Computed values

| Formula | Theory | Spacing [Å] |
|---|---|---|
| Pt(111)/TiO2-terminated SrTiO3(001) | r2SCAN+rVV10 | 2.24 |
| Cr(110)/LiTaO3(10−10) | r2SCAN+rVV10 | 1.53 |
| Pd(001)/NaTaO3(010) | r2SCAN+rVV10 | 2.18 |
| Sc(0001)/CaF2(111) | r2SCAN+rVV10 | 2.04 |
| V(110)/CaZrO3(001) | r2SCAN+rVV10 | 1.30 |
| Pd(111)/baddeleyite-type ZrO2(−111) | r2SCAN+rVV10 | 1.61 |
| Ta(110)/KBr(110) | r2SCAN+rVV10 | 2.64 |
| Ru(0001)/AlF3(11−20) | r2SCAN+rVV10 | 2.16 |